Crystal, Symmetry, Theory, Remark, Bulk modulus B [GPa]
NiIr2Zr, "P4/mmm, No. 123", DFT (PBEsol), -, 259
Mo2W2Si7Ge, "I4mm, No. 107", PET-OMat-S (machine-learned potential), -, 203
CaCs2I4, "I4/mmm, No. 139", DFT (PBEsol), -, 13
MgYPt2, Fm-3m, PET-OMAD-S (machine-learned potential), -, 115
TlLiKSb, "R3m, No. 160", PET-OMat-S (machine-learned potential), -, 14
LiNaRb2Se2, "P-4m2, No. 115", DFT (PBEsol), -, 23
Ba3MgO, Pm-3m, optB88-vdW, -, 30
AlTi4N2S, "P-6m2, No. 187", MACE-MPA-0 (machine-learned potential), -, 168
WTi2Ta3, "Cmmm, No. 65", PET-MAD-S 1.6 (machine-learned potential), -, 134
MgBeCu2F8, P-1, DFT (PBEsol), -, 83
Sn2Ge4Se2TeS3, Cm, r2SCAN meta-GGA, doubtful: it relaxed to a cell whose proportions differ from the given one's by over 8%, 28
ZrLa3O, "Pm-3m, No. 221", DFT (PBEsol), -, 69
TaAu5, C2/m, PET-OMAD-S (machine-learned potential), -, 169
InCuY2, "P4/mmm, No. 123", PET-OMAD-S (machine-learned potential), -, 64
InPd2, "R3m, No. 160", PET-OMAD-S (machine-learned potential), -, 129
PtCuTiMg, "F-43m, No. 216", MACE-MPA-0 (machine-learned potential), -, 122